Computed values

- beta-Cs2I4O11, C atom occupying an O lattice site, site multiplicity 4, Wyckoff letter e, coordinates 0.06 0.75 0.72: r2SCAN with HSE06 band edges unpaired electrons (charge +4) 0.00, unpaired electrons (charge +2) 0.00, unpaired electrons (charge +1) 1, unpaired electrons (charge 0) 0.00, unpaired electrons (charge -1) 1, unpaired electrons (charge -2) 0.00
- Rb2WO4 (C2/m), Cl on O's site, site 8j at 0.14 0.27 0.08: r2SCAN with HSE06 band edges (remark: further charges may be stable) unpaired electrons (charge +1) 0.00, unpaired electrons (charge 0) 1, unpaired electrons (charge -1) 0.00
- NaSn2(PO4)3 (R-3c), Sn on Na's site: r2SCAN with HSE06 band edges (remark: further charges may be stable) unpaired electrons (charge +3) 0.00, unpaired electrons (charge +2) 1, unpaired electrons (charge +1) 0.00
- AgNb3O8 (Ibam), Nb-site vacancy, 8j site at (0.25, 0.23, 0): r2SCAN with HSE06 band edges unpaired electrons (charge +1) 0.00, unpaired electrons (charge 0) 1, unpaired electrons (charge -2) 1, unpaired electrons (charge -3) 0.00, unpaired electrons (charge -5) 0.00
- Se2S (C2), O on S's site: r2SCAN+rVV10 with HSE06 band edges unpaired electrons (charge 0) 0.00, unpaired electrons (charge -1) 1, unpaired electrons (charge -2) 0.00
- CdSO4·H2O (P21/c), Li on Cd's site: r2SCAN with HSE06 band edges (remark: further charges may be stable) unpaired electrons (charge 0) 1, unpaired electrons (charge -1) 0.00
- Cu3NbSe2S2 (Cmm2), N atom occupying a S lattice site: r2SCAN with HSE06 band edges (remark: further charges may be stable) unpaired electrons (charge 0) 1, unpaired electrons (charge -1) 0.00
- Sr2SnS4 (Ama2), N on S's site, site 4b at 0.25 0.07 0.81: r2SCAN+rVV10 with HSE06 band edges unpaired electrons (charge +2) 1, unpaired electrons (charge +1) 0.00, unpaired electrons (charge 0) 1, unpaired electrons (charge -1) 0.00
- Rb2SrThS4 (P2/m), Th on Sr's site: r2SCAN+rVV10 with HSE06 band edges (remark: further charges may be stable) unpaired electrons (charge +2) 0.00, unpaired electrons (charge +1) 1
- Ga4SbAs3 (P-43m), As on Ga's site: r2SCAN+rVV10 with HSE06 band edges (remark: further charges may be stable) unpaired electrons (charge +2) 0.00, unpaired electrons (charge +1) 1, unpaired electrons (charge 0) 0.00
- Al5C3N (P63mc), Si on N's site: r2SCAN with HSE06 band edges (remark: further charges may be stable) unpaired electrons (charge 0) 1, unpaired electrons (charge -1) 0.00
- AuAlTe2 (P42/m), Au-site vacancy: r2SCAN+rVV10 with HSE06 band edges unpaired electrons (charge +1) 0.00, unpaired electrons (charge 0) 1, unpaired electrons (charge -1) 0.00
- CuNbO3 (P21/c), C atom occupying an O lattice site, site multiplicity 4, Wyckoff letter e, coordinates 0.05 0.06 0.81: r2SCAN with HSE06 band edges unpaired electrons (charge +2) 0.00, unpaired electrons (charge 0) 0.00, unpaired electrons (charge -1) 1, unpaired electrons (charge -2) 0.00
- SrMgP3O2N5 (P21/c), La on Sr's site: r2SCAN with HSE06 band edges (remark: further charges may be stable) unpaired electrons (charge +1) 0.00, unpaired electrons (charge 0) 1
- GaAlF6 (R-3), Si on Al's site: r2SCAN with HSE06 band edges (remark: further charges may be stable) unpaired electrons (charge +1) 0.00, unpaired electrons (charge 0) 1
- BaAgSb (P63/mmc), Sr atom occupying an Ag lattice site: r2SCAN+rVV10 with HSE06 band edges unpaired electrons (charge +1) 0.00, unpaired electrons (charge 0) 1
- Li4Ca(BO3)2 (Pnnm), O vacancy, site 4g at 0.07 0.65 0: r2SCAN with HSE06 band edges (remark: further charges may be stable) unpaired electrons (charge +2) 0.00, unpaired electrons (charge +1) 1, unpaired electrons (charge 0) 0.00
- CsRbPtH2 (R3m), Pt vacancy: r2SCAN+rVV10 with HSE06 band edges unpaired electrons (charge +2) 0.00, unpaired electrons (charge +1) 1, unpaired electrons (charge 0) 0.00
- tetragonal BTO (P4mm), Ba-site vacancy: r2SCAN with HSE06 band edges (remark: By its imaginary polar vibration the perfect crystal would distort at 0 K, and these numbers are for the undistorted form) unpaired electrons (charge +2) 0.00, unpaired electrons (charge +1) 1, unpaired electrons (charge 0) 0.00, unpaired electrons (charge -2) 0.00
- ordered SrSe0.25S0.75 (C2/m), Se self-interstitial: r2SCAN+rVV10 with HSE06 band edges unpaired electrons (charge +2) 0.00, unpaired electrons (charge +1) 1, unpaired electrons (charge 0) 0.00
- Zr2ON2 (P1), Al atom occupying a Zr lattice site, 1a site at (0.79, 0.32, 0.04): r2SCAN with HSE06 band edges unpaired electrons (charge 0) 1, unpaired electrons (charge -1) 0.00
- Ba4In2Te2Se5 (P4/mbm), K atom occupying a Ba lattice site, site multiplicity 4, Wyckoff letter e, coordinates 0 0 0.29: r2SCAN+rVV10 with HSE06 band edges (remark: further charges may be stable) unpaired electrons (charge 0) 1, unpaired electrons (charge -1) 0.00
- C (Fd-3m), Zn on C's site: r2SCAN with HSE06 band edges unpaired electrons (charge 0) 2, unpaired electrons (charge -1) 1, unpaired electrons (charge -2) 0.00
- La3Mo4O16F (P-1), F-on-O antisite defect, Wyckoff 2i, at 0.45 0.83 0.0 in direct coordinates: r2SCAN with HSE06 band edges unpaired electrons (charge +1) 0.00, unpaired electrons (charge 0) 1, unpaired electrons (charge -1) 0.00